First-principles data

ordered BeSiAs1.5P0.5 in No. 5 | hybrid DFT (HSE06) | calculated least direct gap: 1.67 eV